DFT results

The recoil ejection of AlBr2 from the surface of clean Al(111) + 10.9 Br/nm² (kick along the outward normal to the group AlBr2 as a whole, which has 2 Al-Br bonds to the surface and whose Al lies 2.06 Å below the highest atom, 0.83 nm² cell at 0 K, one trajectory after a recoil of 1.834 eV, the departing fragment being the kicked atoms with any ligands that hung on them, less any that have broken away) was studied in r2SCAN molecular dynamics (remark: may be off, as the trajectory didn't conserve energy well), where its height of the departing fragment above its starting position at 1441.51 fs equals 3.51 Å and its height of the departing fragment above its starting position at 1558.38 fs equals 4.01 Å.
The recoil ejection of Hf from the surface of reconstructed clean m-HfO₂(001) surface, subsequently with S substituted for O at 0.9 nm⁻² (kick along the outward normal to the Hf atom, which has 5 Hf-O and 1 Hf-S bonds to the surface and lies 0.88 Å below the highest atom, 1.06 nm² cell at 0 K, one trajectory after a recoil of 15.38 eV, the departing fragment being the kicked atoms with any ligands that hung on them, less any that have broken away) was studied in r2SCAN molecular dynamics (remark: may be off, as the trajectory didn't conserve energy well), where its height of the departing fragment above its starting position at 14.25 fs equals 0.57 Å, its height of the departing fragment above its starting position at 26.31 fs equals 1.02 Å, its height of the departing fragment above its starting position at 42.06 fs equals 1.55 Å, its height of the departing fragment above its starting position at 59.28 fs equals 2.09 Å, its height of the departing fragment above its starting position at 74.28 fs equals 2.50 Å and its height of the departing fragment above its starting position at 100.18 fs equals 3.05 Å.
The recoil ejection of Zn from the surface of non-crystalline InGaZnO₄ with OH, in reconstructed form (kick along the outward normal to the Zn atom, which has 4 Zn-O bonds to the surface and lies 1.66 Å below the highest atom, 1.16 nm² cell at 0 K, one trajectory after a recoil of 14.99 eV, the departing fragment being the kicked atoms with any ligands that hung on them, less any that have broken away) was studied in r2SCAN molecular dynamics (remark: a learned potential made the glass), where its height of the departing fragment above its starting position at 8.13 fs equals 0.54 Å, its height of the departing fragment above its starting position at 16.71 fs equals 1.07 Å, its height of the departing fragment above its starting position at 24.19 fs equals 1.51 Å, its height of the departing fragment above its starting position at 33.19 fs equals 2.00 Å, its height of the departing fragment above its starting position at 43.69 fs equals 2.51 Å and its height of the departing fragment above its starting position at 55.69 fs equals 3.01 Å.
Within r2SCAN molecular dynamics, the recoil ejection of WH from the surface of clean W(110) + 4.7 H/nm² (kick along the outward normal to the group WH as a whole with ligands that it shared with its neighbours, which has 10 W-W, 1 W-H and 2 H-W bonds to the surface and whose W lies 1.11 Å below the highest atom, 0.85 nm² cell at 0 K, one trajectory after a recoil of 11.4 eV, the departing fragment being the kicked atoms with any ligands that hung on them, less any that have broken away) is found to have a height of the departing fragment above its starting position at 16.19 fs of 0.55 Å, a height of the departing fragment above its starting position at 31.59 fs of 1.02 Å, a height of the departing fragment above its starting position at 48.84 fs of 1.50 Å, a height of the departing fragment above its starting position at 70.84 fs of 2.04 Å, a height of the departing fragment above its starting position at 95.04 fs of 2.52 Å and a height of the departing fragment above its starting position at 125.43 fs of 3.01 Å.
The recoil ejection of F from the surface of Si(110), with one H on each top Si atom, then modified (added HF: 1.6 per nm²) (kick along the outward normal to the F atom, which has 1 F-Si bond to the surface and is outermost, 1.25 nm² cell at 0 K, one trajectory after a recoil of 5.33 eV, the departing fragment being the kicked atoms with any ligands that hung on them, less any that have broken away) was studied in r2SCAN molecular dynamics (remark: may be off, as the trajectory didn't conserve energy well), where its height of the departing fragment above its starting position at 7.59 fs equals 0.53 Å, its height of the departing fragment above its starting position at 16.38 fs equals 1.03 Å, its height of the departing fragment above its starting position at 31.38 fs equals 1.52 Å, its height of the departing fragment above its starting position at 62.88 fs equals 2.00 Å, its height of the departing fragment above its starting position at 109.38 fs equals 2.53 Å and its height of the departing fragment above its starting position at 158.88 fs equals 3.01 Å.